Computed values

Calculations on orthorhombic Co$_{2}$Cu$_{3}$Pt (Amm2, orthorhombic) with SevenNet-0 (machine-learned potential) yield an incompressibility of 159 GPa.

With SevenNet-l3i5 (machine-learned potential), we obtain for monoclinic AsCa$_{2}$H$_{2}$Mn$_{2}$Sb (P2$_{1}$/m, monoclinic) (2 + 2 superlattice) (remark: not the ground state) an average volume per atom of 18.1 Å³/atom.

With GGA-PBEsol, we obtain for HfTiFe3As2 (R3m) (1 + 1 superlattice) a hole effective mass m$_{h}$* harmonically averaged over directions of 0.501 m_0.

Calculations on a nanosheet of nickel(II) telluride (NiTe) (two layers, turned 180°, Te over Ni) with vdW-DF2 yield an electronic density of states near the Fermi level (within about 0.2 eV) of 1.023 states/eV per atom and a binding energy per unit area between the two layers of 0.348 J/m².

With LDA+U, we obtain for tetragonal Ga$_{2}$O$_{8}$PV (P$\bar{4}$, tetragonal) (1 + 1 superlattice) an electron band mass of 2.73 m_0.

With HSE, we obtain for tetragonal AuCd$_{4}$Rh (P4/mmm, tetragonal) a calculated electronic band gap of 0.00 eV.

With r2SCAN+rVV10, we obtain for hexagonal FeSe$_{2}$Zr$_{6}$ (P$\bar{6}$2m, hexagonal) a calculated electronic band gap of 0.00 eV.

With vdW-DF3-opt1, we obtain for tetragonal AsIrLaRuSi (P4mm, tetragonal) (1 + 1 superlattice) an electronic density of states near the Fermi level (within about 0.4 eV) of 0.495 states/eV per atom.

Calculations on orthorhombic CoPtRhW (Pma2, orthorhombic) (2 + 2 superlattice) with HSE yield a calculated electronic band gap of 0.00 eV.

Calculations on monoclinic ordered Ta$_{3}$Al$_{0.5}$Ga$_{0.5}$ (C2/m, monoclinic) (2 + 2 superlattice) with GGA-PBEsol yield a ΔE$_{f}$ of -0.15 eV per atom.

Calculations on tetragonal ordered NaSr$_{0.5}$Ca$_{0.5}$Sb (P$\bar{4}$m2, tetragonal) (4 + 4 superlattice) with HSE (remark: doubtful) yield an electron band mass of 0.57 m_0.

Calculations on orthorhombic CoNiTa$_{4}$ (Cmmm, orthorhombic) (2 + 2 superlattice) with EAM (force field) yield an average volume per atom of 15.6 Å³/atom.